DFT results

Formula, Symmetry, System, Theory, Remark, Result
polar orthorhombic (Pca21) Hf0.5Zr0.5O2 with Ce on 9.38% of the cation sites, -, "stress-free, one quasi-random Zr15Hf14Ce3O64 cell, single domain, axis 1 the long one and 3 along the polarization as counted from fluorite", r2SCAN+rVV10, -, clamped-ion piezoelectric constant e33 0.64 C/m²; internal-strain part of the piezoelectric constant e33 -2.28 C/m²; clamped-ion elastic constant C33 427 GPa
HfO2 in the polar orthorhombic Pca2_1 structure with Mo replacing 6.25% of the cations and 3.12% of the cation sites left empty for charge compensation, -, "stress-free, one quasi-random Hf29Mo2O64 cell", r2SCAN+rVV10, -, mean static permittivity (at fixed strain) 23.2; static permittivity along the long axis a (at fixed strain) 21.0; static permittivity along b (at fixed strain) 23.5; static permittivity along the polar axis c (at fixed strain) 25.1
Y-doped wurtzite Al0.67Sc0.33N with Y on 8.33% of cation sites, -, "(0001) film at +3% biaxial strain, one quasi-random Al28Sc16Y4N48 cell, uniform polarization reversal through the layered hexagonal structure", PBEsol, the same calculation in r2SCAN+rVV10 missed its lab check; real films switch at far lower fields, intrinsic coercive field from the path's steepest slope (forward) 6.7 MV/cm; intrinsic coercive field from the path's steepest slope (backward) 6.6 MV/cm
L12 Al3Sc, Pm-3m, Ir on Al's site, PBEsol, not checked against measurements, change in formation energy at a hydrostatic volume change of -1.5% -32 meV; change in formation energy at a hydrostatic volume change of +1.5% 34 meV; change in formation energy at -2% biaxial strain in the (001) plane in the most favourable orientation -99 meV; change in formation energy at +2% biaxial strain in the (001) plane in the most favourable orientation 10 meV; change in formation energy at -1% strain under uniaxial stress along [100] in the most favourable orientation -37 meV; change in formation energy at +1% strain under uniaxial stress along [100] in the most favourable orientation 2 meV